trigonal NaMn(SCN)3·3H2O in P-3 by r2SCAN+rVV10 -> mean Mn spin moment together with the spin it induces in its surroundings 5 Bohr magnetons
monoclinic Y2MgCoO6 in P2_1/c by r2SCAN+U -> mean Co spin moment together with the spin it induces in its surroundings 1 Bohr magnetons
orthorhombic Mg3VO4 in Cmmm by DFT-r2SCAN -> mean V spin moment together with the spin it induces in its surroundings 2.87 Bohr magnetons
cubic Sr2NiO4 in Fd-3m by DFT-r2SCAN -> mean Ni spin moment together with the spin it induces in its surroundings 3.99 Bohr magnetons